{"formula": "Rh(001) on top of ZnGa₂O₄(001) (spinel structure)", "xc": "r²SCAN+rVV10 with HSE06 band edges", "n-type SBH [eV]": 1.49}
{"formula": "face-centered cubic Au(111)/rhombohedral NdAlO₃(0001) interface, lattice match 4", "xc": "r²SCAN+rVV10 with HSE06 band edges", "remark": "this method failed a lab check: a barrier's change between two metals on one substrate; 4f levels left out", "n-type SBH [eV]": 2.15, "p-type SBH [eV]": 3.53}
{"formula": "hexagonal Zn(0001)/orthorhombic Sr₂PdO₃(001) interface", "xc": "r²SCAN+rVV10 with HSE06 band edges", "remark": "this method failed a lab check: a barrier's change between two metals on one substrate", "n-type SBH [eV]": 0.507, "p-type SBH [eV]": 1.52}
{"formula": "hexagonal Zn(0001)/rhombohedral KLaTe₂(0001) interface", "xc": "r²SCAN+rVV10 with HSE06 band edges", "remark": "this method failed a lab check: a barrier's change between two metals on one substrate", "n-type SBH [eV]": 2.02, "p-type SBH [eV]": -0.0564}
{"formula": "Im-3m Li(110) on Fd-3m La2Zr2O7(110)", "xc": "r²SCAN+rVV10 with HSE06 band edges", "remark": "this method failed a lab check: a barrier's change between two metals on one substrate", "n-type SBH [eV]": 0.976, "p-type SBH [eV]": 4.57}
{"formula": "Pm-3m ZrIr3(110) on Pm-3m LaAlO3(110)", "xc": "r²SCAN+rVV10 with HSE06 band edges", "remark": "this method failed a lab check: a barrier's change between two metals on one substrate", "n-type SBH [eV]": 1.16, "p-type SBH [eV]": 3.71}
{"formula": "Al(111)/ML MoSSe (S side down) contact", "xc": "r²SCAN+rVV10 with HSE06 band edges", "remark": "this method failed a lab check: a barrier's change between two contacts, against spectra", "n-type SBH [eV]": 0.288, "p-type SBH [eV]": 1.66}
{"formula": "Im-3m Nb(100) on Fm-3m SrO(100)", "xc": "r²SCAN+rVV10 with HSE06 band edges", "remark": "this method failed a lab check: a barrier's change between two metals on one substrate", "n-type SBH [eV]": 0.568, "p-type SBH [eV]": 4.21}
{"formula": "CaF2-type NiSi₂(111)/rhombohedral InGaZnO₄(11-20) interface", "xc": "r²SCAN+rVV10 with HSE06 band edges", "remark": "this method failed a lab check: a barrier's change between two metals on one substrate", "n-type SBH [eV]": -0.131, "p-type SBH [eV]": 3.12}
{"formula": "body-centered cubic Ta(110)/trigonal CaZn₂As₂(0001) interface", "xc": "r²SCAN+rVV10 with HSE06 band edges", "remark": "this method failed a lab check: a barrier's change between two metals on one substrate", "n-type SBH [eV]": 0.522, "p-type SBH [eV]": 0.692}
{"formula": "cubic Fe(110)/orthorhombic InSbS₃(001) interface", "xc": "r²SCAN+rVV10 with HSE06 band edges", "remark": "this method failed a lab check: a barrier's change between two metals on one substrate", "n-type SBH [eV]": 0.208, "p-type SBH [eV]": 1.94}
{"formula": "face-centered cubic Pt(111)/orthorhombic YCuS₂(100) interface", "xc": "r²SCAN+rVV10 with HSE06 band edges", "remark": "this method failed a lab check: a barrier's change between two metals on one substrate", "n-type SBH [eV]": 1.05, "p-type SBH [eV]": 1.61}
{"formula": "orthorhombic WP₂(021)/orthorhombic PdS₂(001) interface", "xc": "r²SCAN+rVV10 with HSE06 band edges", "remark": "this method failed a lab check: a barrier's change between two metals on one substrate", "n-type SBH [eV]": 0.456, "p-type SBH [eV]": 0.449}
{"formula": "fcc Cu(111)/tetragonal CuInS₂(101) interface", "xc": "r²SCAN+rVV10 with HSE06 band edges", "remark": "this method failed a lab check: a barrier's change between two metals on one substrate", "n-type SBH [eV]": 0.257, "p-type SBH [eV]": 0.931}
{"formula": "orthorhombic Pd₃S(001)/trigonal Ge₂Sb₂Te₅(0001) interface", "xc": "r²SCAN+rVV10 with HSE06 band edges", "remark": "this method failed a lab check: a barrier's change between two metals on one substrate", "n-type SBH [eV]": 0.237, "p-type SBH [eV]": 0.0963}
{"formula": "ZrTe₂/ML GaTe contact", "xc": "r²SCAN+rVV10 with HSE06 band edges", "remark": "this method failed a lab check: a barrier's change between two contacts, against spectra", "n-type SBH [eV]": 1.36, "p-type SBH [eV]": 0.761}
{"formula": "monolayer PdS2 on VS2", "xc": "r²SCAN+rVV10 with HSE06 band edges", "remark": "this method failed a lab check: a barrier's change between two contacts, against spectra", "n-type SBH [eV]": 1.47, "p-type SBH [eV]": 0.766}
{"formula": "Pt(100)/ML phosphorene contact", "xc": "r²SCAN+rVV10 with HSE06 band edges", "remark": "the sheet didn't stay whole; this method failed a lab check: a barrier's change between two contacts, against spectra", "n-type SBH [eV]": 0.301, "p-type SBH [eV]": 1.22}
{"formula": "rhombohedral PdCoO₂(01-12)/cubic AlAs(110) interface", "xc": "r²SCAN+rVV10 with HSE06 band edges", "remark": "this method failed a lab check: a barrier's change between two metals on one substrate", "n-type SBH [eV]": 1.02, "p-type SBH [eV]": 0.963}
{"formula": "hexagonal Cr₂AlC(0001)/rhombohedral GeTe(11-20) interface, lattice match 2", "xc": "r²SCAN+rVV10 with HSE06 band edges", "remark": "this method failed a lab check: a barrier's change between two metals on one substrate", "n-type SBH [eV]": 0.187}
{"formula": "fcc Cu(100)/orthorhombic GdAlO₃(100) interface", "xc": "r²SCAN+rVV10 with HSE06 band edges", "remark": "this method failed a lab check: a barrier's change between two metals on one substrate; 4f levels left out", "n-type SBH [eV]": 2.86, "p-type SBH [eV]": 3.98}
{"formula": "hexagonal YSi₂(11-20)/triclinic In₄Sn₃O₁₂(001) interface", "xc": "r²SCAN+rVV10 with HSE06 band edges", "remark": "this method failed a lab check: a barrier's change between two metals on one substrate", "n-type SBH [eV]": -0.543, "p-type SBH [eV]": 3.32}
{"formula": "cubic HoTe(100)/orthorhombic Mg₂SiO₄(100) interface", "xc": "r²SCAN+rVV10 with HSE06 band edges", "remark": "this method failed a lab check: a barrier's change between two metals on one substrate; 4f levels left out", "n-type SBH [eV]": 2.39, "p-type SBH [eV]": 4.39}
{"formula": "face-centered cubic Pd(111)/rhombohedral InBO₃(10-11) interface", "xc": "r²SCAN+rVV10 with HSE06 band edges", "remark": "this method failed a lab check: a barrier's change between two metals on one substrate", "n-type SBH [eV]": 1.93, "p-type SBH [eV]": 2.83}
{"formula": "AlScO₃/GaN interface", "xc": "r²SCAN with hybrid band edges", "remark": "a learned potential made the glass; this method failed a lab check: barrier for electrons", "conduction band offset (AlScO₃ relative to GaN) [eV]": 2.13}
{"formula": "hexagonal TaB₂(10-11)/monoclinic As₂Se₃(010) interface", "xc": "r²SCAN+rVV10 with HSE06 band edges", "remark": "this method failed a lab check: a barrier's change between two metals on one substrate", "n-type SBH [eV]": 0.845, "p-type SBH [eV]": 1.12}
{"formula": "anti-ThCr2Si2-type Gd₂BiO₂(101)/hexagonal BN(0001) interface", "xc": "r²SCAN+rVV10 with HSE06 band edges", "remark": "this method failed a lab check: a barrier's change between two metals on one substrate; 4f levels left out", "n-type SBH [eV]": 2.12, "p-type SBH [eV]": 3.39}
{"formula": "CaF2-type NiSi₂(110)/cubic RbI(100) interface", "xc": "r²SCAN+rVV10 with HSE06 band edges", "remark": "this method failed a lab check: a barrier's change between two metals on one substrate", "n-type SBH [eV]": 2.36, "p-type SBH [eV]": 2.24}
{"formula": "monoclinic CuAl(001)/hexagonal SrAgP(10-10) interface", "xc": "r²SCAN+rVV10 with HSE06 band edges", "remark": "this method failed a lab check: a barrier's change between two metals on one substrate", "n-type SBH [eV]": 1.03, "p-type SBH [eV]": -0.0870}
{"formula": "body-centered cubic Na(100)/orthorhombic Ba₂PdF₆(100) interface", "xc": "r²SCAN+rVV10 with HSE06 band edges", "remark": "this method failed a lab check: a barrier's change between two metals on one substrate", "n-type SBH [eV]": 1.26, "p-type SBH [eV]": 2.77}
{"formula": "3C-Ag(110)/cubic SrF₂(110) interface", "xc": "r²SCAN+rVV10 with HSE06 band edges", "remark": "this method failed a lab check: a barrier's change between two metals on one substrate", "n-type SBH [eV]": 3.12, "p-type SBH [eV]": 5.95}
{"formula": "orthorhombic CuTe(001)/trigonal CaCd₂Sb₂(0001) interface", "xc": "r²SCAN+rVV10 with HSE06 band edges", "remark": "this method failed a lab check: a barrier's change between two metals on one substrate", "n-type SBH [eV]": 0.916, "p-type SBH [eV]": -0.337}